When a single Rh adatom on Rh(111) with 1/4 ML of adsorbed S is calculated with r²SCAN+rVV10 (remark: this method missed its lab check on metal adatoms; the program warned about an electronic state; the slab's magnetism may be an artefact; the added element's arrangement is assumed), the ΔE_ads from the free atom (negative = exothermic) is -4.811 eV.
We ran rev-vdW-DF2 on the band of the O-H stretch of OH bonded to Ga (one mode per cell) at the reacting site before the step O-SiH2(NEt2)* + H2O → O-SiH2(OH)* + HNEt2 (earlier: SiH2(NEt2)2 binds at O-H and loses NEt2 as HNEt2) on OH-terminated amorphous InGaZnO4 (6.9 OH nm⁻²) (1.2 nm² cell) (remark: such values missed their lab check in r2SCAN+rVV10; one small patch, and a learned potential made the glass) and found that its harmonic wavenumber is 3662 cm⁻¹.
When a zero-bias junction of FE Hf0.5Zr0.5O2(001) (Pca2_1) with W-terminated WN(0001) on both sides (8 cation planes thick, ordered alloy, NiAs-type WN strained to fit the film, abrupt single-domain model, polarization counted from cubic fluorite) is calculated with spin-polarized r²SCAN+rVV10 on geometries relaxed without spin (remark: the same calculation in r2SCAN+rVV10 missed its lab check; the electrode is strained by up to 7.2%; sensitive to spin; includes any change in the interface's bonding), the electron barrier with polarization pointing away from the electrode minus that with it pointing toward the electrode is -0.11 eV.
We ran HISS on interstitial H near the interface of Al2O3 on Al0.25Ga0.75N(0001) (0.9 Å into the Al0.25Ga0.75N from interface 2, the N face, (000-1), of Al0.25Ga0.75N against Al2O3, bonded to 1 N at charge +1, bonded to 2 Al at charge -1, Fermi level at the VBM of Al0.25Ga0.75N, against H2 molecules) (remark: one site in one model; its depth differs with its charge; not checked against measurements) and found that its defect formation energy in charge state -1 is 4.77 eV.
We ran LDA on the layered hexagonal polymorph of Al0.75Sc0.25N (kept unbuckled) containing 8.33% beryllium in its cation sublattice and 8.33% oxygen in its anion sublattice (stress-free, one quasi-random Al32Sc12Be4N44O4 cell) (remark: not checked against measurements) and found that its relative energy (wurtzite phase = 0) is 74.3 meV per formula unit.
We ran PBEsol at r²SCAN's lattice on N on O's site next to interstitial H in rutile GeO2 (P42/mnm) (charge +1, Cs symmetry, local vibrational mode: the highest of 3, mainly a stretch of O-H) (remark: rough, as the stretch pulls hard on its neighbours) and found that its harmonic wavenumber is 2989 cm⁻¹.
We ran r²SCAN + harmonic transition-state theory on a near-interface Ge dangling bond backed by three Ge, GeO2 on Ge(111) (1.0 Å into the Ge from interface 1, total charge 0, reaction: Ge• + H2 → Ge-H + H) (remark: one path at one site in one model; the released atom ends up bonded, not free; may include a change elsewhere in the stack; only H's modes are counted; no tunnelling; not checked against measurements) and found that its KIE (kH/kD) of the reverse reaction at 125 °C is 3.0 and its KIE (kH/kD) of the reverse reaction at 400 °C is 2.0.
When the etch step (*O)SiF3 + Cl(g) → *O• + SiClF3(g) (Cl• breaking the last Si-O back bond, from the Si side; once the site has reacted with 2 HF) on α-cristobalite SiO2(101) with 4.9 F per nm² (1.63 nm² cell) is calculated with HSE06-D3(BJ)//r²SCAN+rVV10 (remark: not checked against measurements), the ΔE_des of the gaseous product is 0.38 eV.
When gaseous InH3(SMe2) (name: (dimethyl sulfide)trihydridoindium) is calculated with binary-encounter-Bethe (BEB) theory on G0W0 levels//ωB97X-D3(BJ) (remark: this method missed its lab check), the total electron-impact ionization cross section at the peak is 15.9 Å².
When the reaction Ru(cod)(CO)3* → Ru(cyclo[CCH2CH2CHCHCH2CH2CH])(CO)3* + H* on Ru(0001) precovered with 1.3 cod per nm² (1.59 nm² cell, cod: 1,5-cyclooctadiene) is calculated with RPBE//rev-vdW-DF2 (remark: only an estimate, as no saddle converged), the TS energy vs. gas-phase reactant is -0.13 eV and the transition-state destabilization relative to the clean surface, both energies referenced to the gas (positive = less stable) is 0.52 eV.
We ran r²SCAN+rVV10 on the reaction Si-Si + CH3OH → Si-OCH3 + H-Si of one molecule with one Si-Si bond in hydrogenated amorphous Si network (H12Si108) in which 10% of the atoms are H (at one 2.38 Å bond picked as typical, with the attacked Si bonded to 4 Si, and the leaving Si to 4 Si at angles of 96°, 110° and 131° to the bond) (remark: this method missed its lab check on reaction energies; a learned potential made the glass; some cells of the glass have a lower form; the search may have missed a lower form) and found that its reaction energy ΔE referenced to the isolated molecule and the bare glass, negative if favorable is 1.86 eV.
When an O atom (bonded to 1 Ga and 2 Zn; 3.06 Å from the defect) at an O vacancy holding one H (charge +1; as H on metal; the missing O was bonded to 2 Ga and 1 Zn; nearest metals Zn at 1.9 Å, Ga at 2.0 Å, Ga at 2.5 Å, Ga at 3.1 Å and Ga at 3.2 Å) in amorphous Ga-Zn-O with Ga:Zn = 2:1 is calculated with r²SCAN (remark: not checked against measurements; a learned potential made the glass; without the cell's charged background, about 0.2 eV higher per unit of positive charge; with the core hole its sign may differ), the O 1s binding energy shift in the initial-state approximation, relative to the O mean in the pristine film is -0.16 eV and the defect-induced initial-state shift in the O 1s binding energy of the same atom is 0.18 eV.
We ran r²SCAN on the point defect Ti_Hf in HfO4Zr (Pc) (net spin 1 μB at charge -1 and 2 μB at charge -2) (remark: such energies were too low in their lab check) and found that its vertical optical ionization energy, electron to the conduction band, initial charge state -2 is 0.96 eV.
When an O atom (bonded to 2 In and 2 Zn; 2.94 Å from the defect) at interstitial H (charge -1; as a hydroxyl; nearest metals Zn at 2.4 Å, Zn at 2.7 Å, Zn at 2.7 Å, In at 2.8 Å and In at 2.9 Å) in amorphous In-Zn-O with In:Zn = 2:1 is calculated with LAK on r²SCAN geometries (remark: such values missed their lab check; a learned potential made the glass; it may ionize in a larger cell; metals trap two of the electrons, and in HSE06 such forms are almost never as stable as charge +1; includes a lasting rearrangement of the glass), the nuclear quadrupole coupling constant C_Q of ¹⁷O is -2.87 MHz.
We ran r²SCAN with half a core hole on an O atom (neighbours Ga at 1.87 Å (which has 4 O), Ga at 1.92 Å (4 O), Zn at 2.00 Å (4 O); 1.8 Å from the defect) at an O vacancy (charge +2; the missing O was bonded to 1 In, 1 Ga and 2 Zn; nearest metals Zn at 2.2 Å, Ga at 2.3 Å, Zn at 2.4 Å, In at 2.6 Å and Zn at 3.4 Å) in amorphous In-Ga-Zn oxide (In:Ga:Zn = 2:1:3) (1 eV broadening, energy scale calibrated to ZnO's measured peak) (remark: such values missed their lab check; a learned potential made the glass) and found that its O K-edge absorption onset at a cross section of 0.25 Mb is 532.36 eV, its O K-edge XAS intensity-weighted average energy (IWAE, 528–548 eV) is 538.80 eV and its X-ray energy at which the O K-edge absorption has its only peak is 535.8 eV.
When a Zn atom (bonded to 5 O; 2.62 Å from the defect) at an O vacancy (charge +2; the missing O was bonded to 4 Zn; nearest metals Zn at 2.2 Å, Zn at 2.6 Å, Zn at 2.8 Å, Ga at 3.1 Å and Zn at 3.3 Å) in amorphous Ga-Zn-O with Ga:Zn = 1:2 is calculated with LAK on r²SCAN geometries (remark: such values missed their lab check; a learned potential made the glass; includes a lasting rearrangement of the glass), the zinc-67 quadrupolar coupling C_Q is 22.4 MHz.